Q: What does r2SCAN meta-GGA give for tetragonal Ag2InY2 (P4/mbm, tetragonal)?
A: The occupation n_4d per Y atom is 2.1, the EF-referenced center of mass of the occupied Y 4d partial DOS is -2.01 eV, the occupation n_4d per Ag atom is 9.7, the EF-referenced center of mass of the occupied Ag 4d partial DOS is -5.46 eV, the occupation n_5s per In atom is 1.3 and the EF-referenced center of mass of the occupied In 5s partial DOS is -5.61 eV.

Task: estimate the r2SCAN+U result for triclinic B2FeGeO6 (P-1, triclinic).
Answer: elastic stiffness constant C11 409 GPa, elastic stiffness constant C12 138 GPa, elastic stiffness constant C13 95.6 GPa, elastic stiffness constant C22 391 GPa, elastic stiffness constant C23 95.7 GPa and elastic stiffness constant C33 226 GPa